First-principles data

LuScPtZn (#129)
functional: r2SCAN
net spin moment: 0.00 μB/atom